According to DFT-PBEsol, HfNi₄Ga (Cmmm) has a formation energy of -0.45 eV per atom.